Formula, Case, Method, Remark, Result
low-density amorphous InGaZnO4 (5.24 g/cm³), "O atom (neighbours Ga at 1.83 Å (which has 4 O), Ga at 1.89 Å (5 O), Ga at 1.95 Å (5 O)), defect-free, quenched sample 1", LAK ΔSCF on r²SCAN geometries, not checked against measurements; a learned potential made the glass, O 1s core-level binding energy shift relative to the O average in the defect-free film 0.22 eV
non-crystalline In–Ga–Zn oxide with [In]:[Ga]:[Zn] = 1:2:1, "O atom (bonded to 3 Ga; to 1 In and 2 Ga without the defect; 3.93 Å from the defect) at an O vacancy (charge 0; the missing O was bonded to 3 In and 1 Ga; nearest metals In at 1.3 Å, Ga at 2.0 Å, In at 2.4 Å, In at 2.5 Å and Zn at 3.1 Å)", LAK on r²SCAN geometries, such values missed their lab check; a learned potential made the glass, C_Q(¹⁷O) 5.11 MHz
"hydroxylated monoclinic HfO2(-111), with 2.3 terminal OH and 2.3 bridging OH per nm²", "C atom (in C7H11HfN; bonded to 3 H and N; one of 2 alike) of the adsorbed product of the step O-H* + O-Hf(C5H5)(NMe2)2* → (O)2Hf(C5H5)(NMe2)* + HNMe2 (earlier: HfCp(NMe2)3 binds at O-H and loses NMe2 as HNMe2), coverage 0.76 per nm²", PBEsol ΔSCF on r²SCAN+rVV10 geometries, "its lab check passed, but had no case like this; the product may have lower forms", C 1s XPS binding energy referred to the vacuum level of the surface before adsorption and calibrated to a single measured peak 290.32 eV
non-crystalline In–Ga–Zn oxide with [In]:[Ga]:[Zn] = 1:4:1, "O atom (bonded to 3 Ga; 2.73 Å from the defect) at an O vacancy holding one H (charge +1; as H on metal; the missing O was bonded to 1 In and 2 Ga; nearest metals Ga at 1.7 Å, Ga at 1.9 Å, In at 2.2 Å, Ga at 3.4 Å and In at 3.4 Å)", r2SCAN meta-GGA, "not checked against measurements; a learned potential made the glass; without the cell's charged background, about 0.2 eV higher per unit of positive charge; with the core hole its sign may differ", "O 1s binding energy shift in the initial-state approximation, relative to the O mean in the pristine film 0.45 eV; ΔEB(O 1s, initial state) with respect to the same site in the defect-free cell 0.34 eV"